[r²SCAN] monoclinic C2CsN5 (C2/c): phonon cut-off frequency ν_max = 2301 cm-1, highest LO phonon frequency at Γ = 2301 cm-1, ⟨ωph⟩ = 624 cm-1, Debye temperature from the first moment of the phonon density of states = 1197 K, widest phononic band gap = 867 cm-1, vibrational energy at 0 K = 116.1 meV atom⁻¹
[r²SCAN] TlPTeO5 (P-1): phonon cut-off frequency ν_max = 1162 cm-1, highest LO phonon frequency at Γ = 1162 cm-1, ⟨ωph⟩ = 396 cm-1, Debye temperature from the first moment of the phonon density of states = 760 K, widest phononic band gap = 190 cm-1, vibrational energy at 0 K = 73.7 meV atom⁻¹
[r²SCAN] cubic TiIrZnAl intermetallic (F-43m): phonon cut-off frequency ν_max = 366 cm-1, highest LO phonon frequency at Γ = 303 cm-1, ⟨ωph⟩ = 202 cm-1, Debye temperature from the first moment of the phonon density of states = 388 K, widest phononic band gap = 72 cm-1, vibrational energy at 0 K = 37.6 meV atom⁻¹
[r²SCAN] monoclinic Ba4PaRu3O12 (barium protactinium ruthenium oxide) (Cm) (remark: has imaginary modes; may be too low, without LO-TO splitting): phonon cut-off frequency ν_max = 776 cm-1